According to rev-vdW-DF2, Sn₂S₃ [No. 164] has a net moment of 0.00 μB/atom.